1. CsCl-type RuAl, external pressure of 6 GPa: DFT (PBEsol) (remark: without LO-TO splitting) maximum zone-center phonon frequency (no LO-TO splitting) 339 cm-1
2. NaAlMnO4 (P6_222): PBE+U ΔEf -2.24 eV per atom